Computed values

According to HSE, an O-for-C substitution complexed with a Sc-for-Si substitution (O$_{C}$–Sc$_{Si}$) in 4H-SiC (P6$_{3}$mc, no. 186) (4H polytype, charge 0, spin 1/2, on the hexagonal site of C and the quasi-cubic site of Si, about C1 symmetry, nucleus: C with 4 Si at 1.86 to 1.89 Å, 1.86 Å from the atom with the most spin, the lower in isotropic coupling's size of 2 such) has an A$_{iso}$(¹³C) of 21.8 MHz, an anisotropic ¹³C HFC A$_{aniso}$ (A∥ = A$_{iso}$ + 2A_aniso) of 5.24 MHz, a Voronoi atomic spin population ρ of 0.058 electrons, a N$_{s}$↑ − N$_{s}$↓ in the atom's PAW sphere of 0.003 electrons and an atomic p spin population ρ$_{p}$ (PAW sphere) of 0.021 electrons. At the HSE level, W on C's site in C (Fd-3m) (charge +1, spin 1/2, about D2d symmetry, nucleus: C with 4 C at 1.54 to 1.56 Å, 2.96 Å from the atom with the most spin, mean of 8 alike) shows an A$_{iso}$(¹³C) of 1.01 MHz, an anisotropic ¹³C HFC A$_{aniso}$ (A∥ = A$_{iso}$ + 2A_aniso) of 0.74 MHz and a Voronoi atomic spin population ρ of 0.003 electrons.